crystal & space group & case & method & frequency of the lowest Γ-point optical mode (negative values denote imaginary frequencies) [cm-1] \\
\hline
cinnabar (HgS) & P3$_{2}$21 & +2.25% shear strain between [0001] and [1-100] & rVV10 & 35.17 \\
orthorhombic HfTiCoNi & Amm2 & on the lattice of HfZrCoNi & r²SCAN & 104.1 \\
cubic La$_{3}$CoSn & Pm-3m & -1.6% biaxial strain in the (111) plane & HSE & 69.19 \\
monoclinic Sr$_{3}$Al$_{2}$As$_{4}$ & C2/c & at 1.5 GPa & GGA-PBEsol & 56.81 \\